Computed values

monoclinic hafnium oxide, H-S pair (H_{i}–S_{O}), ground-state configuration in each charge state by HSE06 (remark: not checked against measurements) => algebraically smallest eigenvalue of Pij, the elastic dipole tensor, in the +1 charge state with EF at the valence-band edge (positive if the crystal expands) -0.1 eV, middle eigenvalue of the elastic dipole tensor, charge state +1, EF at the valence band maximum (positive for lattice expansion) 10.0 eV, largest principal value of the elastic dipole tensor in charge state +1 with the Fermi level at the VBM (positive for lattice expansion) 22.8 eV
4H-silicon carbide (No. 186), Ga-B pair (Ga_{Si}–B_{Si}), ground-state configuration in each charge state by DD-r2SCAN (remark: not checked against measurements) => algebraically smallest eigenvalue of Pij, the elastic dipole tensor, in the -1 charge state with EF at the valence-band edge (positive if the crystal expands) -7.2 eV, middle eigenvalue of the elastic dipole tensor, charge state -1, EF at the valence band maximum (positive for lattice expansion) -3.0 eV, largest principal value of the elastic dipole tensor in charge state -1 with the Fermi level at the VBM (positive for lattice expansion) 2.3 eV
wurtzite gallium nitride (No. 186), Cd-Cd pair (Cd_{Ga}–Cd_{Ga}), ground-state configuration in each charge state by DD-r2SCAN (remark: not checked against measurements) => lowest eigenvalue of the elastic dipole tensor in charge state 0 (positive for lattice expansion) 19.5 eV, P2 (q = 0), elastic dipole tensor eigenvalue with P1 ≤ P2 ≤ P3 (positive for expansion) 19.9 eV, P1 in the 0 charge state (elastic dipole principal values ordered P1 ≥ P2 ≥ P3, positive for dilatation of the crystal) 26.2 eV
θ-alumina (No. 12), N-N pair (N_{O}–N_{O}), ground-state configuration in each charge state by DD-r2SCAN (remark: not checked against measurements) => lowest eigenvalue of the elastic dipole tensor in charge state 0 (positive for lattice expansion) -9.6 eV, P2 (q = 0), elastic dipole tensor eigenvalue with P1 ≤ P2 ≤ P3 (positive for expansion) 8.5 eV, P1 in the 0 charge state (elastic dipole principal values ordered P1 ≥ P2 ≥ P3, positive for dilatation of the crystal) 11.7 eV
diamond cubic silicon, Te-Al pair (Te_{Si}–Al_{Si}), ground-state configuration in each charge state by HSE06 => lowest eigenvalue of the elastic dipole tensor in charge state 0 (positive for lattice expansion) 6.1 eV, P2 (q = 0), elastic dipole tensor eigenvalue with P1 ≤ P2 ≤ P3 (positive for expansion) 11.5 eV, P1 in the 0 charge state (elastic dipole principal values ordered P1 ≥ P2 ≥ P3, positive for dilatation of the crystal) 11.5 eV